{"formula": "Ni5Al3", "sg": "Cmmm, #65", "case": "nickel-on-aluminum-site plus aluminum monovacancy pair, in the setting with a < b", "xc": "r2SCAN meta-GGA", "remark": "this method missed its lab check on diffusion in compounds; a lower path may exist; a lower form of the defect may exist", "migration barrier along the a axis [eV]": 2.07, "total activation enthalpy of diffusion along [100], ΔHf + ΔHm, at stoichiometry and 300 °C [eV]": 4.09, "migration energy along the b axis [eV]": 2.01, "activation energy Q for diffusion ∥ b, defect formation energy plus migration barrier, stoichiometric compound at 300 °C [eV]": 4.04}
{"formula": "Ru5 cluster on Ir(111)", "case": "not reacted with the substrate", "xc": "RPBE", "remark": "the same calculation in r2SCAN+rVV10 missed its lab check", "energy of the heaped or upright form less the flat-lying form [eV]": 0.28}